DFT results

With HSE06 on r²SCAN geometries, we obtain for an O atom (bonded to 1 Ga and 2 Zn; 1.83 Å from the defect) at interstitial H (charge +1; as a hydroxyl; nearest metals Zn at 2.4 Å, Ga at 2.5 Å, Zn at 2.6 Å, Ga at 2.6 Å and Zn at 2.8 Å) in amorphous Ga-Zn oxide (Ga:Zn = 1:5) (remark: such values missed their lab check; a learned potential made the glass) a ¹⁷O quadrupole coupling constant (C_Q) of 3.68 MHz. With r²SCAN with semicore states, we obtain for an O atom (bonded to 2 In, 1 Ga and 1 Zn at 1.89 to 2.28 Å) in a-InGaZnO (In:Ga:Zn = 3:2:1) (defect-free, quenched sample 5) (remark: such values missed their lab check; a learned potential made the glass) a ¹⁷O quadrupole coupling constant (C_Q) of -2.56 MHz. Calculations on an O atom (bonded to 1 Ga and 2 Zn; 3.22 Å from the defect) at an O vacancy (charge +2; the missing O was bonded to 1 Ga and 2 Zn; nearest metals Zn at 2.4 Å, Ga at 2.4 Å, Zn at 3.0 Å, Zn at 3.2 Å and Zn at 3.5 Å) in amorphous gallium-zinc oxide (1:2 Ga:Zn) with DFT (r2SCAN) (remark: such values missed their lab check; a learned potential made the glass) yield a ¹⁷O quadrupole coupling constant (C_Q) of 5.14 MHz and an EFG tensor asymmetry of 0.73. Calculations on an O atom (bonded to 3 In and 1 Zn; 3.12 Å from the defect) at interstitial H (charge -1; as a hydroxyl; nearest metals In at 2.6 Å, In at 2.7 Å, In at 2.7 Å, In at 3.0 Å and In at 3.1 Å) in amorphous indium-zinc oxide (5:1 In:Zn) with DFT (r2SCAN) (remark: such values missed their lab check; a learned potential made the glass; it may ionize in a larger cell; metals trap two of the electrons, and in HSE06 such forms are almost never as stable as charge +1; includes a lasting rearrangement of the glass) yield a ¹⁷O quadrupole coupling constant (C_Q) of 1.79 MHz and an EFG tensor asymmetry of 0.57. Calculations on an O atom (neighbours Zn at 1.91 Å (which has 3 O), Zn at 2.07 Å (4 O), Zn at 2.14 Å (4 O), In at 2.14 Å (5 O); 2.35 Å from the defect) at an O vacancy (charge +2; the missing O was bonded to 1 In and 3 Zn; nearest metals Zn at 1.7 Å, Zn at 1.9 Å, Zn at 2.5 Å, In at 2.7 Å and Zn at 3.3 Å) in amorphous indium-zinc oxide (1:5 In:Zn) with HSE06 on r²SCAN geometries (remark: such values missed their lab check; a learned potential made the glass; includes a lasting rearrangement of the glass) yield a ¹⁷O quadrupole coupling constant (C_Q) of -3.35 MHz and an EFG tensor asymmetry of 0.62. With LAK on r²SCAN geometries, we obtain for an O atom (bonded to 1 In and 2 Ga; 3.48 Å from the defect) at an O vacancy holding two H (charge 0; as two H on metals; the missing O was bonded to 2 Ga and 1 Zn; nearest metals Zn at 1.7 Å, Ga at 1.9 Å, Ga at 2.1 Å, Ga at 3.1 Å and Zn at 3.3 Å) in a-InGaZnO (In:Ga:Zn = 1:2:1) (remark: such values missed their lab check; a learned potential made the glass) a ¹⁷O quadrupole coupling constant (C_Q) of 4.53 MHz. With r²SCAN with semicore states, we obtain for an O atom (bonded to 2 Ga and 1 Zn at 1.81 to 2.04 Å) in a-InGaZnO (In:Ga:Zn = 2:3:1) (defect-free, quenched sample 4) (remark: such values missed their lab check; a learned potential made the glass) a ¹⁷O quadrupole coupling constant (C_Q) of 4.42 MHz. With HSE06 on r²SCAN geometries, we obtain for an O atom (bonded to 3 In and 1 Ga; 2.51 Å from the defect) at interstitial H (charge -1; as H on metal; nearest metals In at 1.7 Å, In at 2.0 Å, In at 3.1 Å, In at 3.5 Å and Ga at 3.7 Å) in a-InGaZnO (In:Ga:Zn = 10:1:1) (remark: such values missed their lab check; a learned potential made the glass; usually not the lowest form at this charge) a ¹⁷O quadrupole coupling constant (C_Q) of 2.45 MHz. With DFT (r2SCAN), we obtain for an O atom (bonded to 1 In and 3 Zn; 2.78 Å from the defect) at interstitial H (charge +1; as a hydroxyl; nearest metals Zn at 2.2 Å, Zn at 2.4 Å, Zn at 2.4 Å, Zn at 2.5 Å and Zn at 3.2 Å) in a-InGaZnO (In:Ga:Zn = 2:1:3) (remark: such values missed their lab check; a learned potential made the glass; includes a lasting rearrangement of the glass; the sign means little, as η is near 1) a ¹⁷O quadrupole coupling constant (C_Q) of -1.96 MHz and an EFG tensor asymmetry of 0.92. Calculations on an O atom (bonded to 4 In; 2.91 Å from the defect) at an O vacancy holding two H (charge 0; as two H on metals; the missing O was bonded to 4 In; nearest metals In at 1.7 Å, In at 2.4 Å, In at 2.4 Å, In at 2.8 Å and Zn at 3.7 Å) in amorphous indium-zinc oxide (2:1 In:Zn) with DFT (r2SCAN) (remark: such values missed their lab check; a learned potential made the glass; includes a lasting rearrangement of the glass) yield a ¹⁷O quadrupole coupling constant (C_Q) of 2.85 MHz and an EFG tensor asymmetry of 0.65. Calculations on an O atom (bonded to 4 In; 3.77 Å from the defect) at interstitial H (charge +1; as a hydroxyl; nearest metals Ga at 2.4 Å, In at 2.8 Å, Ga at 2.8 Å, In at 3.0 Å and Ga at 3.1 Å) in amorphous indium-gallium oxide (1:2 In:Ga) with LAK on r²SCAN geometries (remark: such values missed their lab check; a learned potential made the glass) yield a ¹⁷O quadrupole coupling constant (C_Q) of 4.09 MHz. With DFT (r2SCAN), we obtain for an O atom (bonded to 4 In; 2.96 Å from the defect) at an O vacancy holding one H (charge +1; as H on metal; the missing O was bonded to 3 In; nearest metals In at 2.1 Å, In at 2.3 Å, In at 2.5 Å, Zn at 3.4 Å and In at 3.5 Å) in a-InGaZnO (In:Ga:Zn = 5:1:6) (remark: such values missed their lab check; a learned potential made the glass) a ¹⁷O quadrupole coupling constant (C_Q) of 3.24 MHz and an EFG tensor asymmetry of 0.74. With LAK on r²SCAN geometries, we obtain for an O atom (bonded to 4 Zn; 2.91 Å from the defect) at an O vacancy holding two H (charge 0; as two H on metals; the missing O was bonded to 1 In and 3 Zn; nearest metals Zn at 1.8 Å, In at 1.8 Å, Zn at 2.2 Å, Zn at 2.7 Å and In at 3.2 Å) in amorphous indium-zinc oxide (1:2 In:Zn) (remark: such values missed their lab check; a learned potential made the glass) a ¹⁷O quadrupole coupling constant (C_Q) of 1.49 MHz. Calculations on an O atom (bonded to 2 In and 1 Ga; 3.42 Å from the defect) at interstitial H (charge -1; as a hydroxyl; nearest metals In at 2.6 Å, In at 2.6 Å, In at 2.8 Å, In at 2.9 Å and In at 3.3 Å) in amorphous indium-gallium oxide (2:1 In:Ga) with LAK on r²SCAN geometries (remark: such values missed their lab check; a learned potential made the glass; metals trap two of the electrons, and in HSE06 such forms are almost never as stable as charge +1) yield a ¹⁷O quadrupole coupling constant (C_Q) of 5.44 MHz. With LAK on r²SCAN geometries, we obtain for an O atom (bonded to 3 In and 1 Zn; 3.73 Å from the defect) at interstitial H (charge -1; as H on metal; nearest metals Zn at 1.7 Å, In at 1.9 Å, Zn at 2.6 Å, In at 3.2 Å and In at 3.3 Å) in a-InGaZnO (In:Ga:Zn = 5:1:3) (remark: such values missed their lab check; a learned potential made the glass; usually not the lowest form at this charge; includes a lasting rearrangement of the glass; the sign means little, as η is near 1) a ¹⁷O quadrupole coupling constant (C_Q) of -2.64 MHz. Calculations on an O atom (bonded to 4 In; 3.61 Å from the defect) at an O vacancy (charge 0; the missing O was bonded to 3 In; nearest metals In at 1.7 Å, In at 1.9 Å, In at 2.0 Å, In at 3.6 Å and Zn at 3.7 Å) in amorphous In-Ga-Zn oxide (In:Ga:Zn = 3:1:1) with HSE06 on r²SCAN geometries (remark: such values missed their lab check; a learned potential made the glass; the sign means little, as η is near 1) yield a ¹⁷O quadrupole coupling constant (C_Q) of 1.62 MHz. Calculations on an O atom (bonded to 4 In at 2.10 to 2.28 Å) in In2O3 (amorphous) (defect-free, quenched sample 7) with r²SCAN with semicore states (remark: such values missed their lab check; a learned potential made the glass) yield a ¹⁷O quadrupole coupling constant (C_Q) of -1.69 MHz. Calculations on an O atom (bonded to 2 Ga and 2 Zn at 1.85 to 2.21 Å) in amorphous gallium-zinc oxide (1:1 Ga:Zn) (defect-free, quenched sample 7) with r²SCAN with semicore states (remark: such values missed their lab check; a learned potential made the glass) yield a ¹⁷O quadrupole coupling constant (C_Q) of 3.78 MHz. With DFT (r2SCAN), we obtain for an O atom (bonded to 1 In and 2 Ga; 2.76 Å from the defect) at an O vacancy (charge 0; the missing O was bonded to 3 Ga; nearest metals Ga at 1.5 Å, Ga at 1.6 Å, Ga at 2.3 Å, In at 3.5 Å and Ga at 3.7 Å) in amorphous indium-gallium oxide (1:5 In:Ga) (remark: such values missed their lab check; a learned potential made the glass) a ¹⁷O quadrupole coupling constant (C_Q) of 5.24 MHz and an EFG tensor asymmetry of 0.63. With LAK on r²SCAN geometries, we obtain for an O atom (bonded to 3 Ga; 2.56 Å from the defect) (the higher in coupling of 2 such) at an O vacancy holding one H (charge +1; as H on metal; the missing O was bonded to 3 Ga; nearest metals Ga at 1.7 Å, Ga at 2.1 Å, Ga at 2.3 Å, Ga at 3.3 Å and Ga at 3.3 Å) in Ga2O3 (amorphous) (remark: such values missed their lab check; a learned potential made the glass) a ¹⁷O quadrupole coupling constant (C_Q) of 5.23 MHz. With r²SCAN with semicore states, we obtain for an O atom (bonded to 1 In and 3 Zn at 1.93 to 2.12 Å) in amorphous indium-zinc oxide (1:3 In:Zn) (defect-free, quenched sample 6) (remark: such values missed their lab check; a learned potential made the glass) a ¹⁷O quadrupole coupling constant (C_Q) of 2.15 MHz. Calculations on an O atom (bonded to 1 Ga and 2 Zn; 2.86 Å from the defect) at an O vacancy (charge +2; the missing O was bonded to 1 Ga and 3 Zn; nearest metals Zn at 2.3 Å, Zn at 2.5 Å, Zn at 2.6 Å, Ga at 2.8 Å and Zn at 3.2 Å) in amorphous In-Ga-Zn oxide (In:Ga:Zn = 1:3:6) with HSE06 on r²SCAN geometries (remark: such values missed their lab check; a learned potential made the glass; includes a lasting rearrangement of the glass) yield a ¹⁷O quadrupole coupling constant (C_Q) of 4.86 MHz. With LAK on r²SCAN geometries, we obtain for an O atom (bonded to 2 Ga and 1 Zn at 1.83 to 1.99 Å) (the lower in coupling of 2 such) in amorphous gallium-zinc oxide (2:1 Ga:Zn) (defect-free, quenched sample 4) (remark: such values missed their lab check; a learned potential made the glass) a ¹⁷O quadrupole coupling constant (C_Q) of 4.28 MHz. Calculations on an O atom (bonded to 1 In and 2 Ga; 3.07 Å from the defect) at an O vacancy with one H 2.5 Å away (charge +1; as H on metal; the missing O was bonded to 3 Ga; the metals nearest to the vacant site are Ga at 1.8 Å, Ga at 2.2 Å, Ga at 2.3 Å, Zn at 2.8 Å and Ga at 3.1 Å) in a-InGaZnO (In:Ga:Zn = 1:4:1) with HSE06 on r²SCAN geometries (remark: such values missed their lab check; a learned potential made the glass) yield a ¹⁷O quadrupole coupling constant (C_Q) of 6.07 MHz. With DFT (r2SCAN), we obtain for an O atom (bonded to 2 Ga and 1 Zn; 2.84 Å from the defect) at an O vacancy holding two H (charge 0; as two H on metals; the missing O was bonded to 3 Ga; nearest metals Ga at 1.8 Å, Ga at 2.1 Å, Ga at 2.2 Å, Ga at 3.1 Å and Zn at 3.4 Å) in amorphous gallium-zinc oxide (5:1 Ga:Zn) (remark: such values missed their lab check; a learned potential made the glass) a ¹⁷O quadrupole coupling constant (C_Q) of 4.56 MHz and an EFG tensor asymmetry of 0.79. Calculations on an O atom (bonded to 1 Ga and 2 Zn; 3.23 Å from the defect) at an O vacancy holding one H (charge -1; as H on metal; the missing O was bonded to 1 Ga and 2 Zn; nearest metals Zn at 1.4 Å, Ga at 1.8 Å, Zn at 2.0 Å, Zn at 3.4 Å and In at 3.6 Å) in amorphous In-Ga-Zn oxide (In:Ga:Zn = 1:1:4) with DFT (r2SCAN) (remark: such values missed their lab check; a learned potential made the glass; it may ionize in a larger cell; metals trap two of the electrons, and in HSE06 such forms are almost never as stable as charge +1) yield a ¹⁷O quadrupole coupling constant (C_Q) of 5.51 MHz and an EFG tensor asymmetry of 0.58. With LAK on r²SCAN geometries, we obtain for an O atom (bonded to 1 In and 2 Zn; 3.54 Å from the defect) at an O vacancy with one H 3.0 Å away (charge -1; as H on metal; the missing O was bonded to 2 In and 1 Zn; the metals nearest to the vacant site are In at 1.4 Å, In at 2.4 Å, Zn at 2.6 Å, Ga at 3.1 Å and In at 3.7 Å) in reduced-density amorphous InGaZnO4 (ρ = 4.75 g cm⁻³) (remark: such values missed their lab check; a learned potential made the glass; metals trap two of the electrons, and in HSE06 such forms are almost never as stable as charge +1) a ¹⁷O quadrupole coupling constant (C_Q) of -4.24 MHz. Calculations on an O atom (bonded to 1 Ga and 2 Zn; 3.66 Å from the defect) at interstitial H (charge -1; as a hydroxyl; nearest metals Zn at 2.5 Å, Ga at 2.5 Å, Zn at 2.6 Å, Ga at 2.7 Å and Zn at 2.8 Å) in a-InGaZnO (In:Ga:Zn = 1:1:2) with DFT (r2SCAN) (remark: such values missed their lab check; a learned potential made the glass; metals trap two of the electrons, and in HSE06 such forms are almost never as stable as charge +1; includes a lasting rearrangement of the glass) yield a ¹⁷O quadrupole coupling constant (C_Q) of 4.71 MHz and an EFG tensor asymmetry of 0.42. With DFT (r2SCAN), we obtain for an O atom (bonded to 4 In; 2.54 Å from the defect) at an O vacancy (charge 0; the missing O was bonded to 3 In and 1 Ga; nearest metals Ga at 1.6 Å, In at 2.1 Å, In at 2.3 Å, In at 2.6 Å and In at 3.2 Å) in amorphous indium-gallium oxide (1:1 In:Ga) (remark: such values missed their lab check; a learned potential made the glass) a ¹⁷O quadrupole coupling constant (C_Q) of -1.82 MHz and an EFG tensor asymmetry of 0.61. With DFT (r2SCAN), we obtain for an O atom (of a hydroxyl; neighbours Zn at 1.92 Å (which has 4 O), In at 2.18 Å (7 O), In at 2.57 Å (6 O); H at 0.993 Å; 0.99 Å from the defect) at an O vacancy holding two H (charge +2; as one H on metal and a hydroxyl; the missing O was bonded to 1 In and 2 Zn; nearest metals Zn at 1.9 Å, Zn at 2.0 Å, In at 2.1 Å, In at 3.3 Å and Ga at 3.4 Å) in a-InGaZnO (In:Ga:Zn = 3:1:2) (remark: such values missed their lab check; a learned potential made the glass; the sign means little, as η is near 1) a ¹⁷O quadrupole coupling constant (C_Q) of -4.93 MHz and an EFG tensor asymmetry of 0.92. With r²SCAN with semicore states, we obtain for an O atom (bonded to 4 In at 2.15 to 2.25 Å) in a-InGaZnO (In:Ga:Zn = 4:1:1) (defect-free, quenched sample 7) (remark: such values missed their lab check; a learned potential made the glass) a ¹⁷O quadrupole coupling constant (C_Q) of 2.63 MHz.